Computed values

## SrMgZnAuGa2 (space group C2/m)
BEEF-vdW results
remark: doubtful: it includes the strain energy of another functional's geometry
SrMgZn2Ga2–SrMgAu2Ga2 mixing energy (P-3m1 endmembers as reference): 1.055 meV per atom